Computed values

We ran DFT (LDA) on a sheet of GaAgSSe and found that its density of states within about 0.2 eV of the Fermi level is 0.733 states/eV per atom.
When monoclinic AlIn5P6 (Cm, no. 8) (uniaxial [001] strain of -1%) is calculated with MACE-MPA-0 (machine-learned potential), the volume is 25.5 Å³/atom.